Calculated properties

As measured, BaNiF4 (Cmc21) has a spontaneous polarisation of 6.7 μC/cm².
Q: What does r²SCAN+U give for orthorhombic barium nickel fluoride (Cmc2_1)?
A: The P_s is 8.0 μC/cm², the upper limit of the energy barrier to polarisation reversal is 8.3 meV/atom, the upper bound to the double-well depth of the polar distortion is 8.3 meV/atom, the upper bound on the ideal switching field is 19.2 MV/cm and the E_nonpolar − E_polar is 8.3 meV/atom.

Task: estimate the r2SCAN result for monoclinic AgHgVO4 (C2).
Answer: P_s 3.6 μC/cm², upper limit of the energy barrier to polarisation reversal 24.4 meV/atom, upper bound to the double-well depth of the polar distortion 24.4 meV/atom and E_nonpolar − E_polar 24.4 meV/atom

Q: What does r²SCAN+U give for monoclinic Ca2Mn2Si4O11(OH)4·2H2O (C2)?
A: The P_s is 1.5 μC/cm² and the upper limit of the energy barrier to polarisation reversal is 8.1 meV/atom.

Q: What does r²SCAN+rVV10 give for orthorhombic zirconium tetrachloride (Pca2_1)?
A: The P_s is 0.0 μC/cm², the upper limit of the energy barrier to polarisation reversal is 3.0 meV/atom, the upper bound to the double-well depth of the polar distortion is 3.0 meV/atom and the E_nonpolar − E_polar is 3.0 meV/atom.

Task: estimate the r²SCAN+rVV10 result for monoclinic KPrSiS4 (P2_1) (remark: 4f levels left out).
Answer: P_s 6.6 μC/cm², upper limit of the energy barrier to polarisation reversal 1.7 meV/atom, upper bound to the double-well depth of the polar distortion 1.7 meV/atom, upper bound on the ideal switching field 2.6 MV/cm and E_nonpolar − E_polar 1.7 meV/atom

Task: estimate the r2SCAN result for orthorhombic BaLaON (Pca2_1).
Answer: P_s 33.1 μC/cm², upper limit of the energy barrier to polarisation reversal 7.7 meV/atom, upper bound to the double-well depth of the polar distortion 7.7 meV/atom, upper bound on the ideal switching field 2.5 MV/cm and E_nonpolar − E_polar 7.7 meV/atom

Q: What does r2SCAN give for orthorhombic Sr2ScAlS5 (Cmc2_1)?
A: The P_s is 33.4 μC/cm², the upper limit of the energy barrier to polarisation reversal is 173 meV/atom, the upper bound to the double-well depth of the polar distortion is 173 meV/atom, the upper bound on the ideal switching field is 91.6 MV/cm and the E_nonpolar − E_polar is 173 meV/atom.

Q: What does r²SCAN+rVV10 give for orthorhombic Ba2LaInS5 (Cmc2_1)?
A: The P_s is 29.2 μC/cm², the upper limit of the energy barrier to polarisation reversal is 71.6 meV/atom, the upper bound to the double-well depth of the polar distortion is 71.6 meV/atom, the upper bound on the ideal switching field is 45.4 MV/cm and the E_nonpolar − E_polar is 71.6 meV/atom.

Task: estimate the r²SCAN+rVV10 result for hexagonal indium sulfide (P6_1).
Answer: P_s 22.4 μC/cm², upper limit of the energy barrier to polarisation reversal 14.4 meV/atom, upper bound to the double-well depth of the polar distortion 14.4 meV/atom, upper bound on the ideal switching field 6.4 MV/cm and E_nonpolar − E_polar 14.4 meV/atom

Q: What does r²SCAN+rVV10 give for monoclinic CaSb2S4 (C2)?
A: The P_s is 14.3 μC/cm², the upper limit of the energy barrier to polarisation reversal is 13.4 meV/atom, the upper bound to the double-well depth of the polar distortion is 13.4 meV/atom, the upper bound on the ideal switching field is 9.3 MV/cm and the E_nonpolar − E_polar is 13.4 meV/atom.

Task: estimate the r2SCAN result for monoclinic gallium(III) sulfide.
Answer: P_s 62.8 μC/cm², upper limit of the energy barrier to polarisation reversal 121 meV/atom, upper bound to the double-well depth of the polar distortion 29.1 meV/atom, upper bound on the ideal switching field 53.1 MV/cm and E_nonpolar − E_polar 29.1 meV/atom

Task: estimate the r²SCAN+rVV10 result for MgCdSeS (P3m1).
Answer: P_s 51.5 μC/cm², upper limit of the energy barrier to polarisation reversal 85.7 meV/atom, upper bound to the double-well depth of the polar distortion 85.7 meV/atom, upper bound on the ideal switching field 28.5 MV/cm and E_nonpolar − E_polar 85.7 meV/atom

Task: estimate the r²SCAN+rVV10 result for monoclinic molybdenum dibromide dioxide (Cc).
Answer: P_s 30.8 μC/cm², upper limit of the energy barrier to polarisation reversal 7.8 meV/atom, upper bound to the double-well depth of the polar distortion 7.8 meV/atom, upper bound on the ideal switching field 3.0 MV/cm and E_nonpolar − E_polar 7.8 meV/atom

Q: What does r2SCAN give for orthorhombic Y2Cu2O5 (Pna2_1)?
A: The P_s is 0.3 μC/cm², the upper limit of the energy barrier to polarisation reversal is 21.6 meV/atom, the upper bound to the double-well depth of the polar distortion is 21.6 meV/atom and the E_nonpolar − E_polar is 21.6 meV/atom.

Q: What does r²SCAN+U give for monoclinic Ca2AlVO5 (Cm)?
A: The P_s is 39.2 μC/cm² and the upper limit of the energy barrier to polarisation reversal is 112 meV/atom.

Task: estimate the r²SCAN+rVV10 result for orthorhombic TiO(IO3)2 (Cmc2_1).
Answer: P_s 11.3 μC/cm², upper limit of the energy barrier to polarisation reversal 1.3 meV/atom, upper bound to the double-well depth of the polar distortion 1.3 meV/atom, upper bound on the ideal switching field 1.9 MV/cm and E_nonpolar − E_polar 1.3 meV/atom